{"formula": "displacement of H2O from [Ru(NH3)2(H2O)4]³⁺ by NH3 to form [Ru(NH3)3(H2O)3]³⁺ in aqueous solution", "xc": "ωB97M-V/SMD//B3LYP-D4 with 12 explicit outer waters", "remark": "this method missed its lab check; the method's mean absolute error on like measurements is 1.8 log units", "log10 of the binding constant at 25 °C": 6.1, "standard Gibbs energy of reaction at 25 °C [kJ/mol]": -34.6}
{"formula": "gas-phase dissociative ionization e⁻ + Mo(NtBu)Br → MoBr⁺ + NtBu + 2 e⁻", "xc": "ωB97M-V//ωB97X-D3(BJ)", "remark": "not checked against measurements", "thermochemical threshold energy at 0 K [eV]": 12.39}
{"formula": "the gas-phase dissociation AlFI2⁻ → AlI2⁻ + F", "xc": "ωB97M-V//ωB97X-D3(BJ)", "remark": "not checked against measurements", "dissociation energy at 0 K [eV]": 5.17}
{"formula": "ring-opening step cyclo[CCCH2CH2CCCH2CH]* -> CCH2CH2CCCH2CHC* on the Ru(0001) surface", "xc": "rev-vdW-DF2", "C-C distance in the transition state (breaking bond) [Å]": 1.92, "magnitude of the transition state's imaginary frequency (rigid slab) [cm-1]": 363, "net Bader charge on the adsorbate in the transition state [e]": -1.15, "zero-point correction to the forward barrier [eV]": -0.04}
{"formula": "In-Ga-Zn oxide (amorphous, 2:1:1 metal atomic ratio)", "case": "O atom (bonded to 2 In and 2 Zn; 3.32 Å from the defect) at interstitial H (charge -1; as a hydroxyl; nearest metals Ga at 2.3 Å, Zn at 2.5 Å, In at 2.7 Å, In at 2.8 Å and Zn at 2.8 Å)", "xc": "r2SCAN meta-GGA", "remark": "not checked against measurements; a learned potential made the glass; it may ionize in a larger cell; metals trap two of the electrons, and in HSE06 such forms are almost never as stable as charge +1; includes a lasting rearrangement of the glass; without the cell's charged background, about 0.2 eV higher per unit of positive charge; with the core hole its sign may differ", "initial-state O 1s binding-energy shift (relative to its element's mean in the defect-free film) [eV]": 0.21, "initial-state O 1s binding-energy shift (relative to the same atom without the defect) [eV]": 0.13}
{"formula": "gaseous AlH2(N(CH3)2)", "xc": "PBE0-D3(BJ)", "Al-N distance (centre to ligand) [Å]": 1.771, "Al-H distance (centre to ligand) [Å]": 1.582, "intrinsic atomic orbital charge on the central Al [e]": 0.81, "Bader charge on the central Al [e]": 2.27}
{"formula": "amorphous Al2O3 with 7.2 OH per nm²", "case": "reaction O-H* + SiMe2Cl2 → O-SiMe2Cl* + HCl (SiMe2Cl2 = dichlorodimethylsilane), 1.11 nm² cell, gas at 10 Pa", "xc": "transition-state theory on r²SCAN+rVV10", "remark": "this method missed its lab check on sticking probabilities; one patch of a glass that a learned potential made; the adsorbed product is no minimum; the slab has a lower form", "log10 of the net rate per site in s⁻¹, ignoring competing reactions (150 °C)": 4.4, "log10 of the net rate per site in s⁻¹, ignoring competing reactions (250 °C)": 4.3, "log10 of the net rate per site in s⁻¹, ignoring competing reactions (350 °C)": 4.3, "log10 of the net rate per site in s⁻¹, ignoring competing reactions (450 °C)": 4.2}
{"formula": "an isolated pair of neutral K atoms", "case": "lowest electronic state found, relative to the separate atoms", "xc": "scalar-relativistic ωB97M-V", "remark": "not checked against measurements", "interaction energy (1.1 Å apart) [eV]": 70.23, "interaction energy (1.2 Å apart) [eV]": 51.01, "interaction energy (1.3 Å apart) [eV]": 37.09, "interaction energy (1.4 Å apart) [eV]": 27.09, "interaction energy (1.5 Å apart) [eV]": 19.73, "interaction energy (1.6 Å apart) [eV]": 14.28}
{"formula": "an isolated pair of neutral Ge and Br atoms", "case": "lowest electronic state found, positive if the Br end is positive", "xc": "scalar-relativistic r²SCAN", "dipole moment (2 Å apart) [D]": 0.42}
{"formula": "germanium (Ge)", "sg": "Fd-3m", "case": "cleavage fracture along a (111) sheet of H_i defects, 1 H per 2 primitive in-plane unit cells (planar density 3.58 × 10¹⁴ cm⁻²), electrically neutral cell, fracture plane between layers initially 2.46 Å apart", "xc": "HSE06 on r²SCAN geometries", "remark": "not checked against measurements; less certain, as the guest may lift the face's reconstruction", "change in the relaxed work of separation per H atom (its segregation energy from the crystal to the new surface, negative if it embrittles) [eV]": -2.47, "relative change in the relaxed work of separation (from the pure crystal's) [%]": -59.4, "relaxed work of separation (both faces together) [J/m²]": 0.968}
{"formula": "tetragonal (P4mm) PbTiO3(001) sandwiched between short-circuited Pt(001) electrodes", "case": "21 cation planes thick, ending in PbO, fcc Pt strained to fit the film, abrupt single-domain model, at the interface that the polarization points toward", "xc": "r²SCAN+rVV10", "remark": "not checked against measurements", "distance from the film's outermost cations to the electrode's first plane [Å]": 2.68, "buckling of the electrode's first plane [Å]": 0.05, "Bader charge of the nearer half of the electrode [e/nm²]": -2.10, "mean Bader charge of the film's outermost O [e]": -1.16, "greatest height of the film's O beyond its outermost cations [Å]": -0.48}
{"formula": "gaseous TeCl(OEt)⁻", "case": "doublet, anion of: chloro(ethoxo)tellurium", "xc": "ωB97X-D3(BJ)", "Hirshfeld charge on the Te atom [e]": -0.03, "Hirshfeld charge on the Cl atom [e]": -0.57, "Hirshfeld charge on the ethoxo ligand [e]": -0.40, "Hirshfeld spin population on the Te atom": 0.82, "Hirshfeld spin population on the Cl atom": 0.05, "Hirshfeld spin population on the ethoxo ligand": 0.13}
{"formula": "WOCl4 adsorbed on hydroxylated anatase TiO2(001), with 4.7 terminal OH per nm²", "case": "coverage 0.78 per nm², intact", "xc": "r²SCAN+rVV10", "remark": "the real surface's reconstruction is left out", "shortest bond from adsorbate O to surface Ti [Å]": 2.48, "shortest bond from adsorbate Cl to surface Ti [Å]": 2.48, "shortest bond from adsorbate W to surface O [Å]": 1.93, "shortest hydrogen bond (O-H···Cl, from the surface's H to the acceptor) [Å]": 2.43, "largest change in W-Cl bond length on adsorption [Å]": 0.314, "largest change in W-O bond length on adsorption [Å]": 0.049}
{"formula": "wurtzite AlN with 4.17% B and 4.17% La on the cation sublattice", "case": "zero stress, one Al44B2La2N48 special quasirandom structure (SQS)", "xc": "HSE06 hybrid DFT", "longitudinal sound speed along c at open circuit [km/s]": 10.49}
{"formula": "gallium(III) nitride (GaN)", "sg": "P6_3mc", "case": "B4 structure, stretched in the [0001] direction, other stresses relaxed to a constant 2 GPa hydrostatic tension, stress and strain as increments from the hydrostatic state", "xc": "r2SCAN meta-GGA", "transverse strain (perpendicular to the load and to [2-1-10], at 1% tensile strain) [%]": -0.2, "transverse strain (perpendicular to the load and to [2-1-10], at 2.5% tensile strain) [%]": -0.4, "transverse strain (perpendicular to the load and to [2-1-10], at 5% tensile strain) [%]": -0.7, "transverse strain (perpendicular to the load and to [2-1-10], at 7.5% tensile strain) [%]": -1.0, "transverse strain (perpendicular to the load and to [2-1-10], at 10% tensile strain) [%]": -1.1, "transverse strain (perpendicular to the load and to [2-1-10], at 12.5% tensile strain) [%]": -1.2}
{"formula": "purple gold (AuAl2)", "sg": "Fm-3m", "case": "one F atom captured by the Al monovacancy, nearest neighbors of F: 1 Al", "xc": "r2SCAN meta-GGA", "remark": "not checked against measurements; it has a very soft mode at the vacancy, so its vibrations are rough", "binding energy of interstitial F to the vacancy (positive if they attract, with zero-point energy) [eV]": 0.83}
{"formula": "Sr + Xe system (two neutral atoms in free space)", "case": "lowest electronic state found, unrestricted calculation", "xc": "scalar-relativistic Hartree-Fock", "remark": "unlike r2SCAN's", "net number of unpaired spins (0.6 Å apart)": 2, "net number of unpaired spins (1.1 Å apart)": 2, "net number of unpaired spins (1.2 Å apart)": 4, "net number of unpaired spins (1.3 Å apart)": 4}
{"formula": "polar dissociation of an isolated Fe(CO)(NO)2 molecule to Fe(NO)2⁻ and CO⁺ by electron impact", "xc": "ωB97M-V//ωB97X-D3(BJ)", "remark": "not checked against measurements; spin-contaminated", "thermochemical threshold energy at 0 K [eV]": 14.07}
{"formula": "an isolated pair of neutral Tc and Ru atoms", "case": "lowest electronic state found, spin-unrestricted", "xc": "scalar-relativistic r²SCAN", "net number of unpaired spins (0.3 Å apart)": 1, "net number of unpaired spins (0.35 Å apart)": 3, "net number of unpaired spins (0.4 Å apart)": 1, "net number of unpaired spins (0.5 Å apart)": 3, "net number of unpaired spins (0.6 Å apart)": 5, "net number of unpaired spins (0.7 Å apart)": 5}
{"formula": "w-aluminum nitride", "case": "Y_Al, defect charge q = 0, orientation-averaged", "xc": "HSE06 (partly with r²SCAN force constants) + T-matrix and Boltzmann transport", "remark": "the same calculation in r2SCAN missed its lab check", "lattice thermal conductivity at 300 K (1e17 defects/cm³) [W/(m K)]": 338, "lattice thermal conductivity at 300 K (1e18 defects/cm³) [W/(m K)]": 323, "lattice thermal conductivity at 300 K (1e19 defects/cm³) [W/(m K)]": 258, "lattice thermal conductivity at 300 K (1e20 defects/cm³) [W/(m K)]": 133, "lattice thermal conductivity at 300 K (1e21 defects/cm³) [W/(m K)]": 41.9}
{"formula": "SiHI2 surface species on a NiSi2(111) slab with silicon termination", "xc": "rev-vdW-DF2", "shortest bond from adsorbate Si to surface Si [Å]": 2.34, "I-Si bond length within the adsorbate [Å]": 2.48, "Si-H bond length within the adsorbate [Å]": 1.50}
{"formula": "the reaction Rh(acac)(CO)2* + O* → Rh(CH3C(O)CHC(CH2)O)(CO)2* + OH* on Rh(111) precovered with 5.1 O per nm²", "case": "1.57 nm² cell, acac: acetylacetonate", "xc": "harmonic transition-state theory on r²SCAN+rVV10//rev-vdW-DF2", "remark": "the same calculation in rev-vdW-DF2 missed its lab check on clean surfaces' barriers; the slab's lower magnetic state isn't used; may be too fast, as any rise to the separated fragments isn't counted", "log10 of the forward rate constant in s⁻¹ (200 °C, per site at unit coverages)": 3.2, "log10 of the forward rate constant in s⁻¹ (300 °C, per site at unit coverages)": 4.8, "log10 of the forward rate constant in s⁻¹ (400 °C, per site at unit coverages)": 5.9}
{"formula": "Si dangling bond bonded to two C atoms and one N atom near the interface between nitrided SiO2 and 4H-SiC(11-20)", "case": "0.6 Å into the 4H-SiC from interface 1, total charge 0, reaction: Si• + H2O → Si-OH + H", "xc": "LC-ωPBE", "remark": "one path at one site in one model; an end point may not be fully relaxed; more than one step, with one saddle converged; not checked against measurements", "forward barrier [eV]": 0.92, "reverse barrier [eV]": 0.95}
{"formula": "an α-In2Se3-type monolayer of In2S3", "case": "at -1% biaxial strain, in a form with sixfold metals and the middle anion moved along a lattice vector, on the polar form's lattice", "xc": "DFT-LDA", "remark": "not checked against measurements", "energy relative to the polar form [meV per 5-atom cell]": -77.55}